Simulation summary

| Formula | Case | Functional | Remark | Activation energy of diffusion for the defect in the +2 charge state, 100–400 °C [eV] | Base-10 logarithm of the diffusivity prefactor D_0 in cm²/s in the +2 charge state, 100–400 °C |
|---|---|---|---|---|---|
| oxygen vacancy in amorphous InGaZnO4 (cooling rate 270 K/ps) | structure 3, 168 atoms per cell | HSE06 (relaxed in HSE06) + transition-state theory with r²SCAN prefactors | a learned potential made the glass; not checked against measurements; corrected for the glass's own relaxation | 1.33 | -1.9 |